Relaxed structures from a DFT study of the reaction O-Ge(OMe)3* + Sb(SiMe3)3 → O-Ge(OMe)2(Sb(SiMe3)2)* + SiMe3(OMe) (ligand swap with a co-reactant; following O-H* + Ge(OMe)4 → O-Ge(OMe)3* + MeOH; the grafted Ge is bonded to one O of the surface) on α-cristobalite SiO2(101) with 4.9 single silanols per nm²

They can include metastable forms and reference structures, such as a clean host or a free molecule. Learned potentials proposed many of the starting structures, and made any amorphous part.

A slab (C12GeH51O67SbSi35), relaxed in r2SCAN+rVV10 with the first 40 atoms held:
167
Lattice="12.8567 0 0 -2.0524 12.6918 0 0 0 30" pbc="T T F"
H 7.08 2.814 6
H 3.353 5.987 6
H -0.375 9.16 6
H 8.755 12.333 6
H 1.73 0.184 6.474
H 10.859 3.357 6.474
H 7.132 6.53 6.474
H 3.405 9.703 6.474
O 5.86 1.102 7.332
O 2.133 4.275 7.332
O 11.262 7.448 7.332
O 7.535 10.621 7.332
Si 6.589 2.542 7.355
Si 2.862 5.715 7.355
Si -0.866 8.888 7.355
Si 8.264 12.061 7.355
Si 2.254 0.295 7.843
O 9.267 0.518 7.774
Si 11.383 3.467 7.843
O 5.539 3.691 7.774
Si 7.656 6.64 7.843
O 1.812 6.864 7.774
Si 3.929 9.813 7.843
O 10.941 10.037 7.774
O 0 2.816 7.898
O 9.129 5.989 7.898
O 5.402 9.162 7.898
O 1.675 12.335 7.898
Si 5.232 0.017 8.345
O 2.383 1.84 8.29
Si 1.505 3.19 8.345
O 11.512 5.013 8.29
Si 10.634 6.363 8.345
O 7.785 8.186 8.29
Si 6.907 9.536 8.345
O 4.058 11.358 8.29
O 7.806 2.577 8.414
O 4.078 5.75 8.414
O 0.351 8.923 8.414
O 9.481 12.096 8.414
Si 9.11 1.72 8.85
Si 5.379 4.891 8.85
Si 10.772 11.236 8.842
O 10.408 2.68 8.863
O 6.679 5.85 8.863
Si 1.651 8.066 8.858
O 2.954 9.021 8.863
O -0.775 12.185 8.868
O 5.242 0.636 9.838
O 1.523 3.837 9.822
O 10.677 7.014 9.817
O 6.917 10.171 9.831
O 5.214 4.29 10.34
O 10.485 10.638 10.31
O 8.961 1.146 10.354
O 1.476 7.512 10.368
O 9.243 5.316 11.203
Si 4.628 0.395 11.311
O 0.181 2.111 11.259
Si 0.905 3.559 11.282
Si 10.016 6.738 11.254
O 5.517 8.53 11.317
Si 6.312 9.938 11.306
O 1.831 11.655 11.336
O 8.971 7.912 11.61
O 3.613 1.598 11.673
O -0.148 4.729 11.654
O 5.318 11.151 11.69
O -0.291 10.132 11.805
Si 11.094 10.781 11.797
Si 9.491 1.365 11.87
Si 5.72 4.509 11.863
Si 1.963 7.686 11.906
O 10.951 0.735 12.117
O 7.194 3.893 12.111
O 3.44 7.071 12.12
O 9.606 2.931 12.246
O 5.836 6.078 12.21
O -1.609 12.333 12.212
Si 8.739 4.285 12.349
O 5.833 0.456 12.395
Si 12.517 1.042 12.369
O 2.09 3.626 12.376
O 11.175 6.749 12.381
Si 4.985 7.438 12.394
O 2.059 9.234 12.364
O 7.512 9.956 12.391
Si 1.16 10.585 12.362
O 8.435 0.625 12.844
Si 3.395 2.761 12.785
O 4.69 3.736 12.838
Si -0.365 5.891 12.762
O 0.924 6.862 12.839
Si 8.799 9.049 12.751
O 10.117 9.983 12.814
Si 5.114 12.319 12.783
O 8.951 4.975 13.815
O 0.973 11.247 13.811
O -0.083 1.661 13.85
O 5.165 8.009 13.904
H 0.81 1.553 14.215
O 3.031 2.164 14.239
H 9.857 4.935 14.153
O -0.752 5.247 14.21
H 6.07 8.183 14.191
O 8.454 8.343 14.18
H 8.751 7.432 14.291
O 4.925 11.674 14.258
H 6.679 2.185 14.543
H -0.196 4.549 14.568
H 1.562 11.11 14.581
H 3.643 1.566 14.704
H 10.315 11.485 14.864
H 3.588 9.199 15.298
O 5.236 0.986 15.485
C 6.107 2.135 15.473
H 5.469 3.015 15.536
H 8.963 10.698 15.673
C 9.676 11.525 15.747
Ge 3.969 12.118 15.655
H 9.128 12.468 15.713
H 11.478 2.23 15.779
H 1.465 3.774 15.798
O 2.643 10.991 15.861
C 2.988 9.61 16.111
H 8.846 0.071 16.168
H 2.047 9.065 16.184
H 6.785 2.117 16.33
H -0.641 9.633 16.336
H 6.714 11.019 16.472
C 11.424 2.452 16.847
C 1.2 4.002 16.835
H 0.616 4.928 16.864
C 6.428 11.999 16.859
H 10.904 3.407 16.977
Sb 1.712 0.49 17.106
H 3.526 9.525 17.058
O 5.011 12.087 17.054
H 10.86 8.886 17.189
C -1.264 9.698 17.232
H 10.817 1.679 17.326
Si 10.721 11.359 17.29
H 2.145 4.188 17.353
Si 0.271 2.572 17.628
H 6.889 12.149 17.834
H -0.628 9.532 18.104
H 2.877 11.677 18.531
H 4.624 1.954 18.716
H 8.845 10.685 18.764
C 9.632 11.444 18.819
H 1.555 10.572 18.913
H 9.153 12.421 18.915
C 2.066 11.483 19.234
Si 2.943 0.249 19.353
C 0.02 2.952 19.451
C 3.963 1.811 19.574
H -0.52 3.899 19.552
H 3.342 2.703 19.669
H 10.203 11.268 19.732
H 12.281 2.176 19.938
H 0.96 3.044 19.995
H 2.513 11.29 20.214
H 4.586 1.738 20.47
H -0.654 11.678 20.832
C -0.192 12.667 20.862
H 1.066 0.715 20.956
H 2.477 0.022 21.765

A slab (C12GeH51O67SbSi35), relaxed in r2SCAN+rVV10 with the first 40 atoms held:
167
Lattice="12.8567 0 0 -2.0524 12.6918 0 0 0 30" pbc="T T F"
H 7.08 2.814 6
H 3.353 5.987 6
H -0.375 9.16 6
H 8.755 12.333 6
H 1.73 0.184 6.474
H 10.859 3.357 6.474
H 7.132 6.53 6.474
H 3.405 9.703 6.474
O 5.86 1.102 7.332
O 2.133 4.275 7.332
O 11.262 7.448 7.332
O 7.535 10.621 7.332
Si 6.589 2.542 7.355
Si 2.862 5.715 7.355
Si -0.866 8.888 7.355
Si 8.264 12.061 7.355
Si 2.254 0.295 7.843
O 9.267 0.518 7.774
Si 11.383 3.467 7.843
O 5.539 3.691 7.774
Si 7.656 6.64 7.843
O 1.812 6.864 7.774
Si 3.929 9.813 7.843
O 10.941 10.037 7.774
O 0 2.816 7.898
O 9.129 5.989 7.898
O 5.402 9.162 7.898
O 1.675 12.335 7.898
Si 5.232 0.017 8.345
O 2.383 1.84 8.29
Si 1.505 3.19 8.345
O 11.512 5.013 8.29
Si 10.634 6.363 8.345
O 7.785 8.186 8.29
Si 6.907 9.536 8.345
O 4.058 11.358 8.29
O 7.806 2.577 8.414
O 4.078 5.75 8.414
O 0.351 8.923 8.414
O 9.481 12.096 8.414
Si 9.109 1.721 8.85
O 10.408 2.68 8.863
Si 5.378 4.89 8.851
O 6.679 5.849 8.863
Si 1.651 8.066 8.853
O 2.953 9.022 8.865
Si 10.778 11.238 8.85
O -0.774 12.191 8.866
O 5.235 0.652 9.825
O 1.53 3.831 9.824
O 10.665 7.006 9.824
O 6.894 10.185 9.821
O 5.196 4.291 10.339
O 10.563 10.66 10.344
O 8.954 1.146 10.353
O 1.466 7.503 10.357
O 9.181 5.372 11.238
Si 4.582 0.441 11.283
O 0.108 2.151 11.253
Si 0.87 3.581 11.268
Si 9.987 6.775 11.263
O 5.471 8.571 11.323
Si 6.257 9.985 11.287
O 1.75 11.713 11.304
O 3.572 1.659 11.604
O -0.168 4.778 11.597
O 8.977 7.988 11.59
O 5.263 11.207 11.638
Si 9.438 1.393 11.88
Si 5.678 4.527 11.867
Si 1.946 7.698 11.893
Si 11.082 10.844 11.867
O -0.305 10.213 12.048
O 7.146 3.906 12.127
O 3.415 7.079 12.13
O 10.897 0.77 12.172
O 9.562 2.965 12.224
O 5.807 6.102 12.186
O 2.058 9.255 12.307
O -1.652 12.405 12.261
O 5.772 0.505 12.373
Si 12.457 1.107 12.392
O 2.021 3.626 12.402
Si 8.685 4.313 12.365
O 11.145 6.771 12.399
Si 4.961 7.462 12.396
O 7.465 10.029 12.36
Si 1.219 10.634 12.394
Si -0.385 5.907 12.737
Si 8.741 9.116 12.729
O 8.367 0.66 12.841
Si 3.352 2.774 12.765
O 4.625 3.774 12.837
O 0.889 6.899 12.828
O 10.056 10.054 12.842
Si 5.043 12.356 12.757
O 8.893 4.967 13.844
O 1.399 11.347 13.836
O -0.133 1.773 13.859
O 5.152 8.017 13.907
O 8.313 8.405 14.13
H 0.787 1.724 14.163
O 3.012 2.08 14.188
H 9.799 4.953 14.18
O -0.708 5.189 14.168
H 6.059 8.198 14.186
O 4.827 11.659 14.197
H -0.33 4.314 14.309
H 8.733 7.571 14.368
H 3.663 1.453 14.559
H 1.664 10.84 14.617
H -0.539 9.409 15.047
H 0.665 8.126 15.212
H 10.647 10.892 15.216
H 9.696 12.361 15.398
O 5.146 0.885 15.486
H 10.671 6.784 15.589
H 3.812 8.986 15.662
Ge 4.029 12.097 15.684
C 0.115 8.899 15.758
H 7.04 12.205 15.83
C 10.018 11.449 15.911
H 8.402 1.141 15.992
H 9.793 8.268 16.035
H 0.831 9.627 16.143
H 9.136 10.84 16.117
H 4.664 2.722 16.231
O 2.937 10.819 16.173
H 0.324 12.166 16.34
H 1.522 1.017 16.439
C 10.4 7.447 16.418
C 8.548 0.182 16.501
C 3.553 9.566 16.549
C 5.165 1.822 16.582
H 6.188 2.066 16.872
O 5.253 12.294 16.918
C 1.744 0.092 16.981
H 9.801 6.878 17.131
H 2.825 9.022 17.148
H 0.303 5.968 17.173
Si -0.879 8.136 17.157
H 4.447 9.74 17.151
H 9.137 0.351 17.402
H 4.629 1.421 17.445
H 8.069 8.906 17.516
Si -1.894 11.903 17.464
H 2.322 0.355 17.87
H 11.735 1.282 17.919
C 0.105 6.737 17.926
H 7.765 10.534 18.129
H 1.062 7.088 18.316
C 7.881 9.487 18.42
C 11.978 0.386 18.5
H -0.437 6.273 18.753
H 6.925 9.158 18.84
H 8.988 12.618 18.816
Sb -1.245 9.921 18.985
H 12.511 0.703 19.399
H 9.528 6.792 19.452
Si 9.226 9.265 19.713
C 9.263 7.471 20.265
H 8.28 7.171 20.643
H 8.793 11.393 20.946
H 9.988 7.326 21.068
C 8.791 10.33 21.195
H 7.793 10.076 21.564
H 9.502 10.179 22.009

A slab (C12GeH51O67SbSi35), relaxed in r2SCAN+rVV10 with the first 40 atoms held:
167
Lattice="12.8567 0 0 -2.0524 12.6918 0 0 0 30" pbc="T T F"
H 7.08 2.814 6
H 3.353 5.987 6
H -0.375 9.16 6
H 8.755 12.333 6
H 1.73 0.184 6.474
H 10.859 3.357 6.474
H 7.132 6.53 6.474
H 3.405 9.703 6.474
O 5.86 1.102 7.332
O 2.133 4.275 7.332
O 11.262 7.448 7.332
O 7.535 10.621 7.332
Si 6.589 2.542 7.355
Si 2.862 5.715 7.355
Si -0.866 8.888 7.355
Si 8.264 12.061 7.355
Si 2.254 0.294 7.843
O 9.266 0.518 7.774
Si 11.383 3.467 7.843
O 5.539 3.691 7.774
Si 7.656 6.64 7.843
O 1.812 6.864 7.774
Si 3.929 9.813 7.843
O 10.942 10.037 7.774
O 0 2.816 7.898
O 9.129 5.989 7.898
O 5.402 9.162 7.898
O 1.675 12.335 7.898
Si 5.232 0.017 8.345
O 2.383 1.84 8.29
Si 1.505 3.19 8.345
O 11.512 5.013 8.29
Si 10.634 6.363 8.345
O 7.785 8.186 8.29
Si 6.907 9.536 8.345
O 4.058 11.358 8.29
O 7.806 2.577 8.414
O 4.078 5.75 8.414
O 0.351 8.923 8.414
O 9.48 12.096 8.414
Si 10.773 11.236 8.843
Si 9.109 1.72 8.85
O 10.408 2.678 8.864
Si 5.379 4.89 8.851
O 6.678 5.849 8.865
Si 1.651 8.067 8.858
O 2.955 9.02 8.863
O -0.775 12.186 8.867
O 5.251 0.65 9.832
O 1.523 3.844 9.819
O 10.673 7.012 9.818
O 6.918 10.17 9.832
O 5.209 4.279 10.338
O 10.498 10.638 10.314
O 8.948 1.144 10.352
O 1.479 7.516 10.371
O 0.169 2.115 11.233
O 9.247 5.31 11.209
Si 4.624 0.38 11.295
Si 0.902 3.559 11.277
Si 10.017 6.733 11.257
O 5.53 8.506 11.303
Si 6.31 9.924 11.303
O 1.824 11.638 11.256
O 8.974 7.91 11.616
O 3.601 1.569 11.677
O -0.145 4.73 11.663
O 5.304 11.123 11.694
O -0.293 10.143 11.85
Si 11.092 10.792 11.807
Si 9.475 1.354 11.87
Si 5.711 4.485 11.863
Si 1.963 7.69 11.91
O 10.94 0.727 12.1
O 7.191 3.881 12.11
O 3.44 7.079 12.133
O 5.824 6.054 12.212
O -1.615 12.347 12.212
Si 12.502 1.055 12.348
O 9.594 2.917 12.255
Si 1.181 10.604 12.333
O 5.817 0.421 12.393
O 2.087 3.606 12.371
Si 8.733 4.277 12.352
O 11.18 6.754 12.378
Si 4.992 7.425 12.388
O 2.058 9.24 12.367
O 7.506 9.947 12.393
O 8.422 0.601 12.839
Si 3.385 2.733 12.787
O 4.686 3.702 12.836
Si -0.364 5.893 12.77
O 0.925 6.866 12.843
Si 8.8 9.05 12.752
O 10.107 9.998 12.82
Si 5.1 12.292 12.788
O 1.101 11.359 13.748
O -0.113 1.691 13.823
O 8.943 4.971 13.817
O 5.199 8 13.894
H 9.854 4.951 14.146
H 0.792 1.656 14.169
O 3.002 2.141 14.241
O -0.766 5.262 14.216
H 6.108 8.174 14.168
O 8.462 8.346 14.187
H 8.746 7.43 14.29
O 4.916 11.648 14.264
H 6.678 2.096 14.63
H -0.252 4.542 14.597
H 1.573 11.088 14.563
H 3.583 1.501 14.689
H 10.031 11.99 14.697
H 3.57 9.173 15.016
H -0.69 9.846 15.082
H 8.794 10.98 15.446
O 5.188 0.895 15.499
C 6.051 2.049 15.525
H 5.405 2.925 15.542
C 9.568 11.726 15.647
Ge 3.932 12.034 15.661
H 10.924 8.79 15.763
O 2.635 10.864 15.848
C 3.027 9.473 15.911
H 12.223 2.75 15.996
H 2.107 8.896 15.994
C -1.184 9.55 16.01
H 9.093 12.628 16.038
H 0.981 3.471 16.126
H 8.793 0.03 16.271
H 6.678 2.044 16.421
H 6.678 10.963 16.467
C 0.071 3.222 16.683
H -0.438 9.093 16.665
H 3.646 9.296 16.794
Si 10.845 11.025 16.821
C 6.372 11.914 16.907
H -0.37 4.149 17.063
O 4.952 11.975 17.077
Sb 1.874 0.117 17.153
H 6.813 12.009 17.9
Si 0.505 2.077 18.112
H 9.203 9.723 18.123
H 11.094 1.071 18.317
H 1.836 9.982 18.339
C 9.981 10.447 18.387
H 2.519 3.373 18.786
H 9.508 11.272 18.922
H 5.119 0.036 18.966
C 11.773 1.597 18.991
H 0.296 9.507 19.063
H 10.672 9.954 19.074
C 1.183 10.13 19.2
C 1.6 3.056 19.285
H 11.257 2.492 19.352
Si 0.747 11.945 19.396
H 1.075 3.956 19.62
C 4.375 0.208 19.748
H 11.967 0.949 19.847
H 4.193 1.283 19.805
H 1.709 9.771 20.09
H 1.883 2.485 20.17
H -1.35 11.571 20.7
H 2.759 12.581 20.699
C -0.417 12.113 20.862
H 1.383 0.462 21.074
H 0.06 11.7 21.757

A slab (C8GeH39O66SbSi34), relaxed in r2SCAN+rVV10 with the first 40 atoms held:
149
Lattice="12.8567 0 0 -2.0524 12.6918 0 0 0 30" pbc="T T F"
H 7.08 2.814 6
H 3.353 5.987 6
H -0.375 9.16 6
H 8.755 12.333 6
H 1.73 0.184 6.474
H 10.859 3.357 6.474
H 7.132 6.53 6.474
H 3.405 9.703 6.474
O 5.86 1.102 7.332
O 2.133 4.275 7.332
O 11.262 7.448 7.332
O 7.535 10.621 7.332
Si 6.589 2.542 7.355
Si 2.862 5.715 7.355
Si -0.866 8.888 7.355
Si 8.264 12.061 7.355
Si 2.254 0.295 7.843
O 9.267 0.518 7.774
Si 11.383 3.467 7.843
O 5.539 3.691 7.774
Si 7.656 6.64 7.843
O 1.812 6.864 7.774
Si 3.929 9.813 7.843
O 10.941 10.037 7.774
O 0 2.816 7.898
O 9.129 5.989 7.898
O 5.402 9.162 7.898
O 1.675 12.335 7.898
Si 5.232 0.017 8.345
O 2.383 1.84 8.29
Si 1.505 3.19 8.345
O 11.512 5.013 8.29
Si 10.634 6.363 8.345
O 7.785 8.186 8.29
Si 6.907 9.536 8.345
O 4.058 11.358 8.29
O 7.806 2.577 8.414
O 4.078 5.75 8.414
O 0.351 8.923 8.414
O 9.481 12.096 8.414
Si 9.11 1.721 8.848
Si 5.379 4.892 8.848
Si 10.777 11.236 8.847
O 10.407 2.681 8.862
O 6.679 5.85 8.863
Si 1.647 8.065 8.852
O 2.954 9.016 8.864
O -0.775 12.19 8.866
O 5.237 0.637 9.834
O 1.544 3.83 9.825
O 10.678 7.015 9.818
O 6.9 10.166 9.839
O 5.206 4.291 10.336
O 1.426 7.488 10.343
O 10.54 10.646 10.33
O 8.968 1.142 10.35
O 0.142 2.13 11.239
O 9.205 5.358 11.205
Si 4.623 0.404 11.309
Si 0.897 3.562 11.272
Si 10.013 6.76 11.257
O 5.498 8.545 11.343
Si 6.299 9.949 11.322
O 1.829 11.662 11.353
O -0.146 4.746 11.616
O 8.999 7.96 11.611
O 3.601 1.609 11.652
O 5.32 11.169 11.725
Si -1.746 10.817 11.834
Si 9.477 1.391 11.867
Si 5.703 4.52 11.858
Si 1.952 7.659 11.865
O -0.278 10.172 11.936
O 3.419 7.003 12.004
O 7.175 3.896 12.108
O 10.933 0.76 12.155
O 9.598 2.963 12.212
O 5.831 6.088 12.206
O -1.608 12.379 12.222
Si 8.715 4.308 12.337
O 2.092 9.208 12.289
O 5.828 0.484 12.385
Si 12.5 1.075 12.367
O 2.048 3.585 12.407
O 11.169 6.743 12.388
Si 4.932 7.423 12.371
O 7.501 9.959 12.407
Si 1.223 10.57 12.397
Si -0.365 5.886 12.747
O 8.414 0.671 12.844
Si 3.386 2.753 12.783
O 4.659 3.755 12.826
O 0.917 6.864 12.829
Si 8.809 9.079 12.767
O 10.097 10.053 12.838
Si 5.097 12.349 12.809
O -0.081 1.707 13.849
O 8.919 4.981 13.813
O 4.959 7.957 13.896
O 1.18 11.168 13.888
H 0.841 1.67 14.146
O 3.084 2.115 14.24
H 9.818 4.919 14.166
O -0.72 5.184 14.178
O 8.521 8.361 14.199
H 8.728 7.422 14.259
H 5.79 8.264 14.272
O 4.913 11.741 14.294
H -0.243 4.376 14.393
H 6.743 2.599 14.491
H 1.909 11.088 14.535
H 7.689 11.656 14.578
H 3.828 1.644 14.673
H 9.38 12.094 14.842
H 9.07 2.086 14.911
H 10.793 2.361 15.177
C 8.451 11.808 15.344
O 5.421 1.247 15.378
C 6.15 2.478 15.402
H 5.429 3.293 15.457
C 9.848 2.116 15.674
H 8.63 10.855 15.846
Ge 4.242 12.42 15.788
H 6.685 9.535 15.858
O 2.87 11.295 15.999
H 4.934 9.362 16.084
H 6.81 2.531 16.275
H 9.605 2.915 16.379
Si 10.038 0.471 16.536
C 5.907 9.223 16.558
H 1.238 12.419 16.65
H 6.033 8.153 16.754
C 1.902 11.625 16.999
H 1.315 10.728 17.197
H 12.303 0.85 17.402
Sb 7.826 0.038 17.856
C 11.342 0.619 17.874
H 2.382 11.946 17.93
Si 6.01 10.16 18.164
H 8.492 10.067 18.324
H 9.411 12.385 18.439
H 11.113 1.421 18.578
H 3.643 9.796 18.811
C 7.66 9.859 18.999
H 7.73 8.807 19.295
C 4.611 9.63 19.289
H 4.693 8.561 19.508
H 7.789 10.466 19.897
H 4.619 10.172 20.236

A slab (C8GeH39O66SbSi34), relaxed in r2SCAN+rVV10 with the first 40 atoms held:
149
Lattice="12.8567 0 0 -2.0524 12.6918 0 0 0 30" pbc="T T F"
H 7.08 2.814 6
H 3.353 5.987 6
H -0.375 9.16 6
H 8.755 12.333 6
H 1.73 0.184 6.474
H 10.859 3.357 6.474
H 7.132 6.53 6.474
H 3.405 9.703 6.474
O 5.86 1.102 7.332
O 2.133 4.275 7.332
O 11.262 7.448 7.332
O 7.535 10.621 7.332
Si 6.589 2.542 7.355
Si 2.862 5.715 7.355
Si -0.866 8.888 7.355
Si 8.264 12.061 7.355
Si 2.254 0.295 7.843
O 9.267 0.518 7.774
Si 11.383 3.467 7.843
O 5.539 3.691 7.774
Si 7.656 6.64 7.843
O 1.812 6.864 7.774
Si 3.929 9.813 7.843
O 10.941 10.037 7.774
O 0 2.816 7.898
O 9.129 5.989 7.898
O 5.402 9.162 7.898
O 1.675 12.335 7.898
Si 5.232 0.017 8.345
O 2.383 1.84 8.29
Si 1.505 3.19 8.345
O 11.512 5.013 8.29
Si 10.634 6.363 8.345
O 7.785 8.186 8.29
Si 6.907 9.536 8.345
O 4.058 11.358 8.29
O 7.806 2.577 8.414
O 4.078 5.75 8.414
O 0.351 8.923 8.414
O 9.481 12.096 8.414
Si 9.11 1.721 8.847
Si 5.378 4.891 8.848
Si 10.773 11.236 8.845
O 10.408 2.681 8.863
O 6.679 5.849 8.864
Si 1.65 8.067 8.857
O 2.955 9.018 8.863
O -0.775 12.186 8.867
O 5.243 0.635 9.836
O 1.541 3.826 9.827
O 10.681 7.008 9.82
O 6.908 10.166 9.835
O 8.962 1.144 10.348
O 5.2 4.288 10.336
O 10.5 10.648 10.321
O 1.458 7.517 10.366
O 0.135 2.126 11.244
O 9.2 5.344 11.2
Si 4.619 0.391 11.305
Si 0.894 3.556 11.274
Si 10.005 6.748 11.253
O 5.49 8.536 11.317
Si 6.291 9.942 11.308
O 1.819 11.651 11.322
O -0.145 4.745 11.617
O 8.986 7.947 11.595
O 3.599 1.596 11.652
O 5.307 11.161 11.693
Si 11.081 10.809 11.82
Si 9.463 1.383 11.868
Si 5.689 4.51 11.861
Si 1.939 7.694 11.905
O -0.307 10.159 11.873
O 7.164 3.895 12.115
O 3.411 7.064 12.109
O 10.92 0.756 12.154
O 9.582 2.954 12.225
O 5.809 6.08 12.206
O -1.631 12.367 12.22
Si 8.705 4.302 12.34
O 5.808 0.449 12.402
Si 12.487 1.068 12.369
O 2.046 3.578 12.406
O 11.154 6.733 12.391
Si 4.953 7.439 12.386
O 2.046 9.24 12.363
O 7.486 9.946 12.401
Si 1.164 10.603 12.382
Si -0.375 5.881 12.748
O 8.397 0.653 12.833
Si 3.378 2.736 12.786
O 4.65 3.741 12.829
O 0.895 6.874 12.838
Si 8.792 9.064 12.752
O 10.083 10.032 12.833
Si 5.09 12.319 12.802
O 8.915 4.991 13.809
O 1.014 11.273 13.83
O -0.098 1.701 13.851
O 5.112 8.001 13.901
H 0.82 1.651 14.157
O 3.059 2.097 14.238
H 9.813 4.923 14.162
O -0.725 5.172 14.177
H 8.73 7.398 14.239
H 6.007 8.195 14.206
O 8.482 8.328 14.173
O 4.941 11.676 14.273
H -0.274 4.343 14.369
H 6.662 2.373 14.494
H 1.694 11.312 14.536
H 7.714 11.568 14.606
H 3.75 1.551 14.665
H 8.96 1.979 14.887
H 9.375 12.121 14.857
H 3.517 9.389 15.145
H 10.66 2.327 15.207
O 5.336 1.049 15.421
C 6.082 2.269 15.416
C 8.469 11.777 15.365
H 5.371 3.093 15.471
C 9.71 2.044 15.674
H 1.863 9.336 15.788
Ge 4.165 12.224 15.783
C 2.857 9.761 15.932
H 8.713 10.843 15.876
O 2.715 11.186 15.877
H 7.096 9.235 16.114
H 6.755 2.329 16.278
H 5.39 8.823 16.312
H 9.415 2.834 16.368
Si 9.964 0.413 16.549
C 6.345 8.899 16.829
H 3.232 9.449 16.909
H 6.624 7.891 17.156
H 12.182 0.967 17.428
Sb 5.718 12.514 17.85
C 11.239 0.668 17.898
Si 6.254 10.011 18.322
H 8.731 10.226 18.5
H 9.379 12.459 18.481
H 10.943 1.462 18.586
H 3.936 9.489 19.11
C 7.915 10.004 19.191
C 4.944 9.412 19.52
H 8.094 9.006 19.602
H 5.123 8.363 19.774
H 7.962 10.717 20.016
H 4.968 9.992 20.445

A slab (C8GeH39O66SbSi34), relaxed in r2SCAN+rVV10 with the first 40 atoms held:
149
Lattice="12.8567 0 0 -2.0524 12.6918 0 0 0 30" pbc="T T F"
H 7.08 2.814 6
H 3.353 5.987 6
H -0.375 9.16 6
H 8.755 12.333 6
H 1.73 0.184 6.474
H 10.859 3.357 6.474
H 7.132 6.53 6.474
H 3.405 9.703 6.474
O 5.86 1.102 7.332
O 2.133 4.275 7.332
O 11.262 7.448 7.332
O 7.535 10.621 7.332
Si 6.589 2.542 7.355
Si 2.862 5.715 7.355
Si -0.866 8.888 7.355
Si 8.264 12.061 7.355
Si 2.254 0.295 7.843
O 9.267 0.518 7.774
Si 11.383 3.467 7.843
O 5.539 3.691 7.774
Si 7.656 6.64 7.843
O 1.812 6.864 7.774
Si 3.929 9.813 7.843
O 10.941 10.037 7.774
O 0 2.816 7.898
O 9.129 5.989 7.898
O 5.402 9.162 7.898
O 1.675 12.335 7.898
Si 5.232 0.017 8.345
O 2.383 1.84 8.29
Si 1.505 3.19 8.345
O 11.512 5.013 8.29
Si 10.634 6.363 8.345
O 7.785 8.186 8.29
Si 6.907 9.536 8.345
O 4.058 11.358 8.29
O 7.806 2.577 8.414
O 4.078 5.75 8.414
O 0.351 8.923 8.414
O 9.481 12.096 8.414
Si 9.11 1.722 8.846
Si 5.379 4.891 8.848
Si 10.773 11.236 8.846
O 10.408 2.681 8.863
O 6.679 5.849 8.863
Si 1.651 8.067 8.859
O 2.955 9.02 8.863
O -0.775 12.187 8.867
O 5.238 0.639 9.835
O 1.54 3.826 9.827
O 10.675 7.009 9.821
O 6.909 10.169 9.831
O 8.961 1.146 10.348
O 5.203 4.289 10.336
O 10.5 10.652 10.324
O 1.47 7.515 10.369
O 0.134 2.127 11.247
O 9.195 5.35 11.209
Si 4.611 0.398 11.302
Si 0.89 3.559 11.273
Si 10 6.754 11.255
O 5.486 8.546 11.324
Si 6.286 9.952 11.303
O 1.81 11.659 11.324
O -0.15 4.749 11.612
O 8.98 7.953 11.599
O 3.592 1.605 11.651
O 5.303 11.177 11.67
Si 11.077 10.81 11.826
Si 9.461 1.388 11.867
Si 5.689 4.518 11.862
Si 1.944 7.698 11.911
O -0.31 10.165 11.882
O 7.16 3.899 12.124
O 3.417 7.076 12.137
O 10.917 0.76 12.156
O 9.58 2.958 12.226
O 5.81 6.087 12.202
O -1.637 12.368 12.23
Si 8.703 4.306 12.347
O 5.803 0.464 12.395
Si 12.483 1.072 12.373
O 2.041 3.587 12.408
O 11.153 6.74 12.391
Si 4.962 7.45 12.4
O 2.044 9.245 12.362
O 7.483 9.967 12.392
Si 1.163 10.608 12.387
Si -0.377 5.885 12.745
O 8.393 0.66 12.831
Si 3.374 2.746 12.784
O 4.646 3.75 12.829
O 0.895 6.875 12.837
Si 8.779 9.072 12.752
O 10.079 10.029 12.836
Si 5.084 12.327 12.785
O 8.915 4.982 13.821
O 1.035 11.279 13.835
O -0.103 1.712 13.853
O 5.151 8.008 13.912
H 0.816 1.663 14.158
O 3.058 2.106 14.237
H 9.82 4.932 14.162
O -0.728 5.17 14.171
H 6.053 8.212 14.191
O 8.435 8.341 14.168
O 4.929 11.674 14.247
H -0.293 4.329 14.349
H 8.718 7.424 14.26
H 6.602 2.286 14.36
H 7.795 11.659 14.474
H 1.7 11.241 14.559
H 3.737 1.542 14.655
H 9.465 12.042 14.906
H 9.021 1.939 14.958
H 3.628 9.344 15.248
C 6.121 2.217 15.34
H 10.717 2.245 15.322
C 8.496 11.732 15.308
O 5.33 1.027 15.445
H 5.456 3.072 15.46
H 8.613 10.737 15.743
C 9.753 1.968 15.764
Ge 4.154 12.19 15.764
H 1.99 9.226 15.927
O 2.719 11.133 15.871
C 2.956 9.722 16.02
H 6.889 2.249 16.118
H 9.461 2.743 16.474
Si 9.976 0.293 16.561
H 3.374 9.507 17.008
H 12.16 0.792 17.567
Sb 5.828 11.944 17.717
H 4.873 1.667 17.907
H 7.585 3.296 17.947
C 11.211 0.423 17.965
H 9.346 12.143 18.427
H 10.887 1.114 18.745
C 5.123 1.359 18.923
C 7.816 2.851 18.914
H 8.901 2.768 18.998
H 4.614 0.412 19.116
Si 6.968 1.2 19.179
H 4.72 2.104 19.616
H 7.476 3.547 19.689
C 7.321 0.642 20.933
H 8.391 0.506 21.106
H 4.772 12.39 21.159
H 6.962 1.393 21.643
